Calculations on hexagonal MnNb₃S₆ (space group P6₃22) with r2SCAN+rVV10 yield a net magnetic moment of 0.43 μB per atom.

Calculations on trigonal Bi₂Se₅Sr₂ (space group P3̄m1) with derived from G0W0@HSE06 yield a widening of HSE06's gap by G0W0 of 0.27 eV.

Calculations on orthorhombic lithium scandium tetrafluoride (space group Pbcn) with diffusion Monte Carlo on cohesion (with LDA's fixed nodes) yield a cohesive energy by diffusion Monte Carlo of 5.444 eV per atom.

With r2SCAN+rVV10, we obtain for Ba3Nb2O2(PO4)4 (space group P-1) a bulk modulus of 50 GPa.

With hybrid DFT (HSE06), we obtain for chalcopyrite As₂BeGe a computed band gap of 1.30 eV.

Calculations on the (111) facet of cubic La₃Tl (space group Pm3̄m) with DFT (r2SCAN) yield a surface energy of 0.75 J/m².

Calculations on orthorhombic CdHg₂STe₂ (space group Cmc2₁) with hybrid DFT (HSE06) yield a computed band gap of 0.66 eV.

With DFT (r2SCAN), we obtain for orthorhombic C₂TiV₂ (space group Immm) a bulk modulus of 213 GPa.

Calculations on triclinic MgMnNiO₁₂Ti₄Zn (space group P1) with spin-polarised G0W0@HSE06 yield a margin from the conduction edge up to the lowest empty d level by G0W0 from HSE06 of 0.00 eV.

Calculations on orthorhombic LiO₄TiV (space group Imma) with r2SCAN+U yield a bulk modulus of 130 GPa.

With hybrid DFT (HSE06), we obtain for tetragonal CuInS₄Si (space group I4̄) a computed band gap of 2.73 eV.

Calculations on tetragonal Re₂Ti (space group I4/mmm) with DFT (r2SCAN) yield a bulk modulus of 288 GPa.

With derived from the RPA on the volume (on r2SCAN's orbitals), we obtain for orthorhombic HfMoSi (space group Pnma) a density by the RPA of 10.24 g/cm³.

Calculations on orthorhombic GePtSe (space group Pca2₁) with HSEsol yield a net magnetic moment of 0.00 μB per atom.

With DFT (r2SCAN), we obtain for Sr2Zn3Sn6 (space group Cmcm) a net magnetic moment of 0.00 μB per atom.

With r2SCAN+rVV10, we obtain for Cu2HgSiSe2S2 (space group C2) a mass that the first step takes up as O2 of 1.1 %.

Calculations on InAlN2 (space group Pmc21) with DFT (r2SCAN) yield a formation energy of -0.83 eV per atom.

Calculations on the (112̄2) facet of hexagonal GeHf₂Mn₃ (space group P6₃/mmc) with DFT (r2SCAN) yield a surface energy of 1.96 J/m².

With DFT-PBEsol, we obtain for tetragonal O₄PbZr (space group I4₁/a) a net magnetic moment of 0.00 μB per atom.

With hybrid DFT (HSE06), we obtain for monoclinic CdKNaO₂ (space group C2/c) a computed band gap of 2.53 eV.

With r2SCAN+U, we obtain for HgWO4 (space group C2/c) a shear modulus of 36 GPa and a Young's modulus of 95 GPa.

Calculations on CsC2NS2O4F6 (space group C2/c) with G0W0 with spin-orbit coupling yield a computed band gap of 10.09 eV.

With DFT (r2SCAN), we obtain for rhombohedral ordered YSe₀.₅S₀.₅ (space group R3m) a formation energy of -2.15 eV per atom.

With r2SCAN+DMFT at 600 K with a fixed double counting, paramagnetic, we obtain for tetragonal GaMn₂Zn (space group P4/mmm) a paramagnet's gap by DMFT of 0.0 eV, a largest instantaneous local moment along one axis by DMFT of 3.27 μB and a paramagnet's largest lasting local moment along one axis by DMFT of 2.99 μB.